Calculated properties

## a-InGaZnO$_{4}$ model prepared by cooling at 3 K/ps, O atom (bonded to 1 In and 2 Ga; 2.59 Å from the defect) at an O vacancy holding one H (charge -1; as H on metal; the missing O was bonded to 2 Ga and 2 Zn; nearest metals Zn at 1.3 Å, Zn at 1.6 Å, Ga at 2.3 Å, In at 2.8 Å and Ga at 3.2 Å)
HSE06 on r²SCAN geometries results
remark: such values missed their lab check; a learned potential made the glass; it may ionize in a larger cell; metals trap two of the electrons, and in HSE06 such forms are almost never as stable as charge +1
C_Q(¹⁷O): 5.17 MHz